With r2SCAN+U, we obtain for Cd6FeO8 in I4/mmm an average volume per atom of 13.3 Å^3/atom. With DFT (PBE), we obtain for tetragonal PdRb2I2Br4 in I4/mmm, No. 139 a magnetization M of 0.00 μB per atom.